Calculated properties

InP [F-43m], ordered alloy with Al on 1 of 8 In sites, neutral In7AlP8 cell of symmetry F-43m, in tension along [111], other stresses relaxed by HSE06 on r2SCAN geometries (remark: not checked against measurements; a rough estimate, from a coarse k-mesh; earlier instabilities weren't tested) => tensile σ_ideal (estimated at r2SCAN ε_peak) 13.1 GPa
PtAl2 [Fm-3m], fluorite-type structure, under a constant hydrostatic pressure of 8 GPa, in tension along [111], other stresses relaxed, stress and strain counted from the hydrostatic state by DFT (PBEsol) (remark: not checked against measurements; in r2SCAN an instability sets in before the peak) => ideal tensile strength (first maximum of the true stress) 22.9 GPa, engineering tensile strain at peak stress 32.5 %
rhodium aluminide [Pm-3m, #221], [100] tensile deformation with full transverse and shear relaxation by RPBE (remark: the same calculation in r2SCAN missed its lab check; in r2SCAN an instability sets in before the peak) => ideal tensile strength (first maximum of the true stress) 38.3 GPa
Co [Fm-3m], in tension along [110], other stresses relaxed by RPBE (remark: the same calculation in PBEsol missed its lab check; in PBEsol an instability sets in before the peak) => ideal tensile strength (first maximum of the true stress) 9.34 GPa
InN [P63mc], wurtzite structure, in tension along [0001], other stresses relaxed by RPBE (remark: the same calculation in r2SCAN missed its lab check) => ideal tensile strength (first maximum of the true stress) 18.2 GPa
silicon [Fd-3m, #227], ordered alloy with N on 1 of 16 Si sites, charge-neutral Si₁₅N cell with R3m symmetry, under [111] uniaxial tensile stress, remaining stresses zero by DFT (r2SCAN) (remark: not checked against measurements; run without spin, though a magnetic state lies lower at the highest stress; the cell distorts with no load, and only one orientation of that was followed; earlier instabilities weren't tested) => ideal tensile strength (first maximum of the true stress) 17.7 GPa, engineering tensile strain at peak stress 17.5 %, change in ideal tensile strength relative to the pure host -17.3 %
gallium antimonide [F-43m, #216], [210] tensile deformation with full transverse and shear relaxation by RPBE (remark: the same calculation in r2SCAN missed its lab check) => ideal tensile strength (first maximum of the true stress) 8.09 GPa
tantalum trialuminide [I4/mmm, #139], D022, uniaxial [001] tension under a fixed hydrostatic pressure of 8 GPa, all other stress components relaxed, stress and strain taken as increments from the hydrostatic state by RPBE (remark: not checked against measurements; in r2SCAN an instability sets in before the peak) => ideal tensile strength (first maximum of the true stress) 36.8 GPa, engineering tensile strain at peak stress 27.5 %
Mo3Si [Pm-3n], Cr3Si-type structure, in tension along [110], other stresses relaxed by DFT (PBEsol) (remark: the same calculation in r2SCAN missed its lab check; in r2SCAN an instability sets in before the peak) => ideal tensile strength (first maximum of the true stress) 32.5 GPa
zirconia [P4₂/nmc, #137], tetragonal phase, tensile loading in the [110] direction, all other stress components relaxed by RPBE (remark: the same calculation in r2SCAN missed its lab check; in r2SCAN an instability sets in before the peak) => ideal tensile strength (first maximum of the true stress) 74.3 GPa
zinc oxide [P6₃mc, #186], wurtzite-type, stretched along [2-1-13] with transverse and shear stresses relaxed to zero by DFT (r2SCAN) (remark: this method missed its lab check) => ideal tensile strength (first maximum of the true stress) 20.2 GPa, theoretical strength as a fraction of the modulus of elasticity E 0.171
indium arsenide [F-43m, #216], [111] tensile test under a steady hydrostatic tensile preload of 2 GPa, otherwise free to deform, stress and strain zeroed after preloading by DFT (PBEsol) (remark: not checked against measurements) => ideal tensile strength (first maximum of the true stress) 7.89 GPa, engineering tensile strain at peak stress 15 %